Simulation summary

| Crystal | Space group | Method | Result |
|---|---|---|---|
| orthorhombic Ta12Sn3Sb | Pmmm, no. 47 | r2SCAN | ħω_p (intraband, unscreened) 3.34 eV; lowest bulk plasmon energy 19.61 eV; solar-weighted absorptance of an optically thick sample 44 %; visible transmittance T_vis at a film thickness of 10 nm 18 %; spectral width of the hyperbolic regime 0.00 eV; average interband contribution to Im(ε) in the 800–2500 nm range 34 |
| monoclinic Ca2Au2InGa3 | Cm, no. 8 | r2SCAN | ħω_p (intraband, unscreened) 4.71 eV; lowest of the three principal unscreened plasma energies 4.29 eV; lowest bulk plasmon energy 12.19 eV; plasmonic quality factor −ε1/ε2 at 633 nm 0.13; solar-weighted absorptance of an optically thick sample 39 %; visible transmittance T_vis at a film thickness of 10 nm 23 % |